Computed values

r²SCAN run on copper in No. 225, brittle cleavage along a (111) sheet of Bi solutes occupying Cu lattice sites, Γ_Bi = 4.52 nm⁻² (1 per 4 primitive 2D cells), cell charge q = 0, cleaved between atomic planes spaced by 2.06 Å (remark: the guests by themselves already part the crystal) finished: tensile stress across the cleavage plane when rigidly opened by 0.25 Å = 5.19 GPa, tensile stress across the cleavage plane when rigidly opened by 0.45 Å = 6.29 GPa, tensile stress across the cleavage plane when rigidly opened by 0.53 Å = 6.41 GPa, tensile stress across the cleavage plane when rigidly opened by 0.65 Å = 6.24 GPa, tensile stress across the cleavage plane when rigidly opened by 0.9 Å = 5.51 GPa, tensile stress across the cleavage plane when rigidly opened by 1.4 Å = 3.38 GPa
r²SCAN run on aluminium in No. 225, brittle cleavage along a (111) sheet of Zr solutes occupying Al lattice sites, Γ_Zr = 3.63 nm⁻² (1 per 4 primitive 2D cells), cell charge q = 0, cleaved between atomic planes spaced by 2.30 Å finished: tensile stress across the cleavage plane when rigidly opened by 2.2 Å = 2.84 GPa
r²SCAN run on NiSi2 in Fm-3m, cleavage on the (111) plane, fluorite-type structure, cut between atomic planes 1.55 Å apart, with Si outermost on both sides finished: tensile stress across the cleavage plane when rigidly opened by 1.05 Å = 9.60 GPa, tensile stress across the cleavage plane when rigidly opened by 1.4 Å = 4.74 GPa, tensile stress across the cleavage plane when rigidly opened by 1.9 Å = 2.48 GPa, tensile stress across the cleavage plane when rigidly opened by 2.6 Å = 1.00 GPa, tensile stress across the cleavage plane when rigidly opened by 3.6 Å = 0.42 GPa
r²SCAN run on nickel monoaluminide in No. 221, cleavage along the (100) plane, fracture surfaces ending in Ni and Al layers respectively, originally 1.43 Å apart (remark: r2SCAN probably overstates the clean faces' magnetism) finished: tensile stress across the cleavage plane when rigidly opened by 1.05 Å = 27.0 GPa, tensile stress across the cleavage plane when rigidly opened by 1.4 Å = 21.6 GPa, tensile stress across the cleavage plane when rigidly opened by 1.9 Å = 14.3 GPa, tensile stress across the cleavage plane when rigidly opened by 2.6 Å = 6.30 GPa, tensile stress across the cleavage plane when rigidly opened by 3.6 Å = 1.77 GPa